V12Cu3Ga4AlN4(110) (P1) by r2SCAN -> γ_surf 2.54 J/m2
CsRb2TlAt4 (R-3m), (01-12) surface by r2SCAN+rVV10 -> γ_surf 0.22 J/m2
Na4SiTe4(310) (P-43m) by r2SCAN -> γ_surf 0.13 J/m2
LaFe3O6(011) (Iba2) by r2SCAN (remark: perhaps lowered by a distortion) -> γ_surf 1.15 J/m2